We ran DD-RSH-CAM on the Be_C defect in silicon carbodiimide nitride (Aea2, #41) and found that its transition level above valence band (+4/+3) is 1.51 eV, its transition level below conduction band (+4/+3) is 5.95 eV, its transition level above valence band (0/-1) is 3.36 eV, its transition level below conduction band (0/-1) is 4.10 eV, its transition level above valence band (-1/-2) is 4.23 eV and its transition level below conduction band (-1/-2) is 3.23 eV.